DFT results

## gaseous WCl3, name: tungsten trichloride
ωB97X-D3(BJ) results
distance from the tungsten centre to a ligand chlorine atom: 2.249 Å
θ(Cl–W–Cl): 120 °

## [VO2(OH)2]⁻ + C2H4O2 = [VO2(C2H3O2)(OH)]⁻ + H2O (aqueous), ligand, in any protonation state: acetate
PBE0-D3(BJ)/SMD//B3LYP-D4 with no outer waters results
remark: not checked against measurements, and ωB97M-V/SMD's mean absolute error on binding constants is 8.1 log units
logarithmic equilibrium constant log K at 25 °C: -0.1